- 4H-SiC [#186], carbon–magnesium complex (C_i–Mg_Si), at the k site of Si, total magnetic moment 1 μ_B for q = -1 and 0 μ_B for q = -2: HISS (remark: such values missed their lab check) vertical emission energy if radiative (electron capture at charge -1) 0.23 eV, vertical photoionization energy (electron release from charge -2) 1.41 eV, vertical emission energy if radiative (hole capture at charge -2) 2.27 eV, vertical photoionization energy (hole release from charge -1) 3.45 eV
- hexagonal La2O3 [P-3m1], Ni on La's site, net spin 3 μB at charge 0 and 2 μB at charge -1: DD-r2SCAN (remark: such values missed their lab check) vertical emission energy if radiative (electron capture at charge 0) 2.60 eV, vertical photoionization energy (electron release from charge -1) 5.40 eV
- beta-Ga2O3 [#12], vacancy–titanium complex (V_O–Ti_Ga), CN(Ga site) = 6 O at 2.00 Å on average, CN(O site) = 3 Ga at 1.87 Å on average, total moment 1 μ_B in the +2 charge state and 0 μ_B in the +1 charge state, using the metastable structure of the +2 charge state: HISS (remark: one charge is never the lowest (negative U); the pair isn't bound at some charges; the host also self-traps holes; such values missed their lab check) vertical emission energy if radiative (hole capture at charge +1) 0.90 eV, vertical photoionization energy (hole release from charge +2) 3.90 eV
- monoclinic ZrO2 [#14], carbon replacing oxygen (C_O), on O bonded to 4 Zr at 2.21 Å on average, magnetization 1 μB per cell at charge -1 and 0 μB per cell at charge -2: HISS (remark: one charge is never the lowest (negative U); such values missed their lab check) vertical emission energy if radiative (electron capture at charge -1) 1.64 eV, vertical photoionization energy (electron release from charge -2) 3.65 eV